DFT results

At the RPBE//rev-vdW-DF2 level, TiI(ads) → Ti(ads) + I(ads) on mixed N/Ti-terminated TiN(100) (remark: this method puts whole depositions too far uphill) shows a reaction energy (each species adsorbed separately) of 1.00 eV.

According to rev-vdW-DF2, the surface reaction BHCl₂_ads → BCl₂_ads + H_ads on single-crystal Rh(211) (remark: not checked against measurements) has a reaction energy (each species adsorbed separately) of -0.25 eV.

According to optB88-vdW//r2SCAN+rVV10, the reaction [C5H7O2]* + Ru(dmbd)(CO)3 → [C5H7O2]Ru(dmbd)(CO)2* + CO (Ru(dmbd)(CO)3 = tricarbonyl(2,3-dimethylbutadiene)ruthenium) at a full inhibitor layer of acetylacetone (enol) (bound by Hacac + NH2* → C5H7O2* + NH3; 3.4 per nm²), less one molecule per cell, on amorphous Si₃N₄ surface with 4.3 NH₂ nm⁻² and 4.3 NH nm⁻² (in-plane cell area 1.16 nm²) (remark: not checked against measurements; its edge-sharing tetrahedra may be unusually reactive; one patch of a glass that a learned potential made; the slab has a lower form) has a reaction energy (from the separated reactants to the adsorbed products) of 0.35 eV and a reaction energy (from the separated reactants to the separated products) of 0.57 eV.

According to RPBE//rev-vdW-DF2, MoO(OH)Cl* → MoO(OH)* + Cl* on the Mo/N-terminated β-Mo₂N(001) surface (remark: this method puts whole depositions too far uphill) has a reaction energy (each species adsorbed separately) of -0.24 eV.

At the optB88-vdW//r2SCAN+rVV10 level, the reaction MoO2Br2 → MoO2Br* + Br* at a full inhibitor layer of acetylacetone (enol) (bound by Hacac → C5H7O2* + ½ H2; 3.3 per nm²) on clean Mo(110) (in-plane cell area 1.54 nm²) (remark: not checked against measurements; the inhibitors move aside, over an unknown barrier) shows a reaction energy (from the separated reactants to the adsorbed products) of -1.05 eV.

According to r2SCAN+rVV10//rev-vdW-DF2, the surface reaction SiFCH₃_ads → CH₃_ads + SiF_ads on CoSi₂(111), Si termination (remark: not checked against measurements) has a reaction energy (each species adsorbed separately) of -0.05 eV.

At the rev-vdW-DF2 level, the reaction Cu(CF3C(O)CC(CF3)O)(vtms)* → Cu(vtms)* + CF3C(O)CC(CF3)O* on Cu(111) (vtms: vinyltrimethylsilane, SiC5H12) (remark: this method puts whole depositions too far uphill) shows a reaction energy (each species adsorbed separately) of 0.21 eV.

At the r2SCAN+rVV10//rev-vdW-DF2 level, SiBrI₂* decomposition to SiBrI* + I* on the Si termination of C49-TiSi₂(021) in the a < c < b cell setting (remark: not checked against measurements; the surface itself rearranges; an adsorbate has partly split) shows a reaction energy (each species adsorbed separately) of -0.64 eV.